DFT results

GGA-PBE gives In2GaAlO4 (space group P-31m) ((0001) biaxial strain, ε = -1%) an E(ε) − E(0) of 2.994 meV atom⁻¹ and an average in-plane normal stress (+ tensile, − compressive) of -3.526 GPa. Vashishta (force field) predicts that SiO2 (space group P6422) (-3.6% biaxial strain in the (11-20) plane) has an E(ε) − E(0) of 10.78 meV atom⁻¹ and an average in-plane normal stress (+ tensile, − compressive) of -3.686 GPa. GGA-PBEsol gives Ta2O5 (space group Cmmm) (-3.6% biaxial strain in the (001) plane) an E(ε) − E(0) of 76.73 meV atom⁻¹ and an average in-plane normal stress (+ tensile, − compressive) of -26.66 GPa. Stillinger-Weber (force field) predicts that a free-standing 2D crystal of MoSTe (uniaxially strained by -1% along a shortest lattice vector) has an E(ε) − E(0) of 0.776 meV atom⁻¹ and a uniaxial membrane stress (negative in compression) of -0.766 N/m.